formula, space group, case, functional, substitution energy E_sub [eV]
LaCoNi, No. 187, "point defect Au_{Co}, 1-in-8 replacement", hybrid DFT (HSE06), -1.96